Within rev-vdW-DF2, BH adsorbed on Ru(0001) (remark: this method missed its lab check) is found to have a formation energy (against BH3(g) and H2(g)) of -1.72 eV. amorphous InGaZnO4 with one O atom replaced by F (EF = E_CBM, chemical potentials from ½F2 and ½O2, O site with bonds of 1.89 Å to Ga, 2.07 and 2.15 Å to Zn and 2.13 Å to In before substitution) was studied in HISS (remark: a learned potential made the glass; not checked against measurements; one site in one model; includes a lasting rearrangement of the glass), where its formation energy (charge -1) equals -0.18 eV.